When hexagonal HfTi5N6 (No. 187) is calculated with HISS, the atomic volume is 9.6 Å³/atom. We ran PET-OMat-S (machine-learned potential) on Hg2CdSeTe2 (Cm) and found that its atomic volume is 34.6 Å³/atom. When tetragonal CaGaAlTe4 (No. 125) is calculated with MS1, the atomic volume is 32.0 Å³/atom. When orthorhombic Ti3Ir2ZnGa2Al (No. 38) is calculated with SevenNet-0 (machine-learned potential), the atomic volume is 15.3 Å³/atom. We ran r²SCAN+SOC on CaHfZrIr2 (I-4m2) and found that its atomic volume is 22.1 Å³/atom. When rhombohedral Sr2Rh3Sn (No. 166) is calculated with vdW-DF2, the atomic volume is 22.9 Å³/atom. We ran HSE06 on tetragonal Hg2SnSiAs4 (No. 82) and found that its atomic volume is 26.2 Å³/atom. When hexagonal CoAl3 (No. 194) is calculated with LDA, the atomic volume is 13.4 Å³/atom.